Calculated properties

Compound; Space group; Case; Theory; Remark; Energy of substitution [eV]
Fe6MgP4; P-6m2, hexagonal; O replacing P (6-fold site), 1-in-12 replacement; PBEsol; -; 1.08
In3RhMg12; P4/mmm, tetragonal; Ga replacing In (site 2 of 2), 1-in-6 replacement; optPBE-vdW; doubtful: it includes the strain energy of another functional's geometry; -0.02
VTi2ZrN4; R-3m, rhombohedral; S replacing N (next to 3 Ti and 3 Zr), 1-in-16 replacement; HSE06; -; 0.13
FeSeS; P21/c, monoclinic; P replacing S, 1-in-8 replacement; r2SCAN+rVV10; doubtful: it includes the strain energy of another functional's geometry; 0.54
D024 TiPd3; P63/mmc; Ba substituting for Ti (site 2 of 2), 1 in 12; SevenNet-0 (machine-learned potential); -; 2.02
Mg6S5Se; C2/m; Te substituting for Se, 1 in 6; SCAN+rVV10; doubtful: it includes the strain energy of another functional's geometry; 1.71
HgCd3Se2Te2; Amm2, orthorhombic; P replacing Te, 1-in-8 replacement; PBEsol; -; 1.30
SnGaAuZr; Pmmm, orthorhombic; Zn replacing Ga, 1-in-8 replacement; PBEsol; -; 0.09
Pt3Ge2; Cmcm; As substituting for Ge (7-fold site), 1 in 12; PBEsol; -; 0.57
double perovskite La2MgGeO6; -; H replacing O, 1-in-18 replacement; r²SCAN; -; 6.27
ZrHf3Sr4O12; P-1, triclinic; N replacing O (site 6 of 6), 1-in-24 replacement; PBEsol; -; 5.60
Zn2WO4; C2/c; Ag substituting for Zn, 1 in 8; SCAN+rVV10; doubtful: it includes the strain energy of another functional's geometry; 1.11
InCu3Ag2; P3m1, trigonal; Mg replacing Ag (site 3 of 4), 1-in-16 replacement; HSE06; doubtful: it includes the strain energy of another functional's geometry; -0.59
CsBe2I5; C2; Br substituting for I (site 1 of 3), 1 in 20; PBEsol; -; -0.54
AgC2N3; Pnma, orthorhombic; As replacing C (site 2 of 2), 1-in-16 replacement; PBEsol; -; 2.17
Sn3Ge2Si7; Pm, monoclinic; C replacing Ge (next to 2 Si and 2 Sn), 1-in-4 replacement; LDA; doubtful: it includes the strain energy of another functional's geometry; 1.68
TiSi2C3; P3m1, trigonal; Zr replacing Ti, 1-in-9 replacement; MACE-MPA-0 (machine-learned potential); -; 0.58
InCuLu; P31m, trigonal; Ca replacing Lu, 1-in-9 replacement; optB88-vdW; doubtful: it includes the strain energy of another functional's geometry; 0.11
Al3Ga5P5As3; Pm, monoclinic; Se replacing P (site 5 of 5), 1-in-10 replacement; r²SCAN; -; 0.51
SnCa3F2; Cmcm, orthorhombic; Na replacing Ca (4-fold site), 1-in-12 replacement; GAM; doubtful: it includes the strain energy of another functional's geometry; 0.86
InNaSeTe; Cc, monoclinic; Bi replacing Te, 1-in-8 replacement; LDA; doubtful: it includes the strain energy of another functional's geometry; 1.45
Ru4TaHf3; P4/mmm, tetragonal; Mn replacing Hf (site 2 of 2), 1-in-12 replacement; r2SCAN+rVV10; doubtful: it includes the strain energy of another functional's geometry; 0.48
Ti2As; P31m, trigonal; Nb replacing Ti (12-fold site), 1-in-18 replacement; PBEsol; -; 0.83
MnNb2Ta2; I4/mmm, tetragonal; Sc replacing Ta, 1-in-10 replacement; PBEsol; -; 0.72